Calculated properties

Within r2SCAN+U, AuCrO6Pt2 (#12) (remark: the magnetic order is undecided) is found to have a maximum atomic magnetic moment μ_max of 2.48 Bohr magnetons, a saturation magnetisation μ_0M_s of 0.24 T and a ferromagnetic stabilization energy relative to the lowest competing magnetic order of 0.0 meV per magnetic atom. Co5Si (P63/mmc) was studied in DFT (r2SCAN), where its maximum atomic magnetic moment μ_max equals 1.90 Bohr magnetons, its saturation magnetisation μ_0M_s equals 1.38 T, its abs((N_↑ − N_↓)/(N_↑ + N_↓)) at EF equals 59 % and its ferromagnetic stabilization energy relative to the lowest competing magnetic order equals 30 meV per magnetic atom. Ba3O32P8V4Zn (#1) was studied in r2SCAN+U, where its maximum atomic magnetic moment μ_max equals 0.81 Bohr magnetons, its saturation magnetisation μ_0M_s equals 0.00 T and its ferromagnetic stabilization energy relative to the lowest competing magnetic order equals -1 meV per magnetic atom. Ag2BiO4 (#15) was studied in DFT (r2SCAN), where its maximum atomic magnetic moment μ_max equals 0.33 Bohr magnetons, its saturation magnetisation μ_0M_s equals 0.00 T and its ferromagnetic stabilization energy relative to the lowest competing magnetic order equals -26 meV per magnetic atom. copper monoxide (#131) was studied in DFT (r2SCAN), where its maximum atomic magnetic moment μ_max equals 0.58 Bohr magnetons, its saturation magnetisation μ_0M_s equals 0.00 T and its ferromagnetic stabilization energy relative to the lowest competing magnetic order equals -39 meV per magnetic atom. As measured, CuO (C2/c) has an ordered moment of 0.65 μB (for Cu). Within DFT (r2SCAN), Cr3Se5 (P2/m) is found to have a maximum atomic magnetic moment μ_max of 3.22 Bohr magnetons, a saturation magnetisation μ_0M_s of 0.00 T, an abs((N_↑ − N_↓)/(N_↑ + N_↓)) at EF of 0.00 % and a ferromagnetic stabilization energy relative to the lowest competing magnetic order of -14 meV per magnetic atom. Within DFT (r2SCAN), Au3Rh4Ti6 (#139) (remark: the magnetic order is undecided) is found to have a maximum atomic magnetic moment μ_max of 0.72 Bohr magnetons, a saturation magnetisation μ_0M_s of 0.20 T, an abs((N_↑ − N_↓)/(N_↑ + N_↓)) at EF of 9 % and a ferromagnetic stabilization energy relative to the lowest competing magnetic order of 2.7 meV per magnetic atom. Cu11FeO16RbSr3 (#8) was studied in hybrid DFT (HSE06), where its maximum atomic magnetic moment μ_max equals 2.56 Bohr magnetons, its saturation magnetisation μ_0M_s equals 0.15 T and its ferromagnetic stabilization energy relative to the lowest competing magnetic order equals 5 meV per magnetic atom. Within DFT (r2SCAN), Al23GdO48Si6 (#6) (remark: the magnetic order is undecided) is found to have a maximum atomic magnetic moment μ_max of 6.79 Bohr magnetons, a saturation magnetisation μ_0M_s of 0.11 T and a ferromagnetic stabilization energy relative to the lowest competing magnetic order of 0.0 meV per magnetic atom. ScCo3B2 (P6/mmm) was studied in DFT (r2SCAN), where its maximum atomic magnetic moment μ_max equals 0.55 Bohr magnetons, its saturation magnetisation μ_0M_s equals 0.00 T, its abs((N_↑ − N_↓)/(N_↑ + N_↓)) at EF equals 0.00 % and its ferromagnetic stabilization energy relative to the lowest competing magnetic order equals -13 meV per magnetic atom. Ba2In2O3Sc6Y2Zn2 (#139) was studied in DFT (r2SCAN) (remark: the magnetic order is undecided), where its maximum atomic magnetic moment μ_max equals 0.13 Bohr magnetons, its saturation magnetisation μ_0M_s equals 0.06 T and its abs((N_↑ − N_↓)/(N_↑ + N_↓)) at EF equals 57 %. Within DFT (r2SCAN), Fe7Pt24 (#221) is found to have a maximum atomic magnetic moment μ_max of 3.59 Bohr magnetons, a saturation magnetisation μ_0M_s of 0.60 T, an abs((N_↑ − N_↓)/(N_↑ + N_↓)) at EF of 16 % and a ferromagnetic stabilization energy relative to the lowest competing magnetic order of -12 meV per magnetic atom.